First-principles data

| Formula | Space group | System | Theory | Cell volume per atom [Å3/atom] |
|---|---|---|---|---|
| ScHfP2 | C2/m | - | HSE06 | 18.1 |
| orthorhombic YSc2InN4 | Pmmm | under biaxial strain of +2.25% in the (010) plane | TM | 13.0 |
| SrAuCuGe2 | I-4m2 | +2.25% biaxial strain in the (001) plane | HSE12 | 20.6 |
| orthorhombic La2CdSi | Pmmm | - | PBEsol | 26.1 |